Crystal  Case  Method  Remark  Result
a-InGaZnO (In:Ga:Zn = 2:1:3)  Zn atom (neighbours O at 1.90, 1.91, 2.04, 2.19 and 2.43 Å; nearest metal Zn at 2.58 Å; 2.49 Å from the defect) at interstitial H (charge +1; as a hydroxyl; nearest metals Zn at 2.4 Å, Zn at 2.5 Å, In at 2.5 Å, Ga at 2.7 Å and In at 2.7 Å)  r2SCAN ΔSCF  not checked against measurements; a learned potential made the glass; includes a lasting rearrangement of the glass; without the cell's charged background, about 0.2 eV higher per unit of positive charge  core-level Zn 2p binding-energy shift (relative to its element's mean in the defect-free film) -0.01 eV
β-Si₃N₄(0001) with 6.0 NH and 6.0 Si-H per nm²  etch step (*N)2(*NH)SiH + HF(g) → (*N)2SiHF···*NH2 (HF adding across the Si-N back bond (to *NH)), 1.50 nm² surface cell  RPBE//r2SCAN+rVV10  not checked against measurements  adsorption energy before reaction (negative if bound) -0.13 eV; reaction energy (from the separated reactants to the product) 0.42 eV
bare molybdenum (110) substrate  band of the skeletal bend at CH bonded to two C and O (mixed with the rock of CH3 bonded to C; one mode per cell) at the reacting site after the step AlMe2(OiPr) → AlMe(OiPr)* + Me*, cell area 1.1 nm²  r2SCAN+rVV10  the product may have lower forms  share of the named motion in the band 41 %
bare Ti(0001) slab  C atom (in CO; bonded to O, and to 3 Ti of the surface) of reacted Mo(CO)6 (split into C4MoO4 (on Ti), C (on Ti), O (on Ti) and CO (on Ti)), θ = 0.84 nm⁻²  PBEsol ΔSCF on r2SCAN+rVV10 geometries  not checked against measurements; other products may be lower  core-level C 1s binding-energy shift (relative to C bonded to O and Mo in gaseous hexacarbonylmolybdenum, after adding the adsorbate-free surface's work function) -4.94 eV